Simulation summary

CsRb<sub>2</sub>GaF<sub>6</sub> (No. 2) by PET-MAD-S 1.6+D3(BJ) (machine-learned potential) -> highest zone-centre vibration of the computed cell 518.5 cm⁻¹, energy of mixing from Rb3GaF6 and Cs3GaF6 in the P-1 structure 24.79 meV/atom
Sc<sub>4</sub>BSe<sub>3</sub> (No. 65) by PBEsol -> elastic Debye temperature 448.0 K
zincblende ZnSe by PBEsol -> highest zone-centre vibration of the computed cell 208.7 cm⁻¹
Al<sub>4</sub>NP<sub>2</sub>Sb (No. 156) by PBEsol -> elastic Debye temperature 314.2 K
Ga<sub>4</sub>AlP<sub>4</sub>As (No. 44), biaxial ε<sub>∥</sub> = +1.6%, (010) plane by HSE06 -> computed band gap 2.04 eV
ZrTi<sub>3</sub>Fe<sub>2</sub>Al<sub>6</sub> (No. 160) by PET-OMat-S (machine-learned potential) -> volume 15.5 Å³ per atom
SrTiSi<sub>2</sub>O<sub>7</sub> (No. 63), -0.75% [001] uniaxial strain by PBEsol -> energy relative to the unstrained cell 0.539 meV/atom, uniaxial stress, positive in tension -1.855 GPa
LiI (P-3m1), +1% uniaxial strain along [1-100] by HSE06+D3 -> lowest optical phonon at the zone centre (negative if imaginary) 44.35 cm⁻¹